Computed values

r²SCAN+rVV10 run on ordered In0.5Ga0.5Te(0001) surface in P-3m1, No. 164 finished: surface energy per unit area = 0.12 J m-2
r²SCAN+rVV10 run on ZnPbAg2S4(211) surface in I-4, No. 82 finished: surface energy per unit area = 0.51 J m-2
r2SCAN run on Hg10CuGdSe4S8(011) surface in P1, No. 1 finished: surface energy per unit area = 0.28 J m-2
r2SCAN run on Zn3Ni(110) surface in Cm, No. 8, no spin finished: surface energy per unit area = 1.52 J m-2
r2SCAN run on Ir2TaZrGeSb(201) surface in P-4m2, No. 115 (remark: may be polar) finished: surface energy per unit area = 2.04 J m-2
r2SCAN run on Al3Si2C2N3(0001) surface in R3m, No. 160 (remark: may be polar) finished: surface energy per unit area = 3.59 J m-2
r2SCAN run on Zr3Be2PbSi2Bi(0001) surface in P3m1, No. 156 finished: surface energy per unit area = 0.30 J m-2
r2SCAN run on ordered Ge0.5Si0.5(0001) surface in R-3m, No. 166 finished: surface energy per unit area = 1.12 J m-2
r²SCAN+rVV10 run on Pa2PbO6(0001) surface in P-31m, No. 162 (remark: may be polar) finished: surface energy per unit area = 1.11 J m-2
r2SCAN run on AlMo3B8(20-21) surface in P6/mmm, No. 191 finished: surface energy per unit area = 1.20 J m-2
r2SCAN run on Mg15Te4Se11(401) surface in P21, No. 4 finished: surface energy per unit area = 0.45 J m-2
r2SCAN run on kesterite ZnCu2SiS4(112) surface in I-4, No. 82 finished: surface energy per unit area = 0.65 J m-2